Simulation summary

Calculations on LiPuCo2P2 (space group P-3m1) with DFT (r2SCAN) yield a theoretical Eg (with SOC) of 0.00 eV.
With DFT (r2SCAN), we obtain for MgZrIr2 (space group P4/mmm) a theoretical Eg (with SOC) of 0.00 eV.
Calculations on Sr11Ga4Sn3 (space group Fm-3m) with DFT (r2SCAN) yield a theoretical Eg (with SOC) of 0.00 eV.
Calculations on HfZrPdZn (space group P4mm) with DFT (r2SCAN) yield a theoretical Eg (with SOC) of 0.00 eV.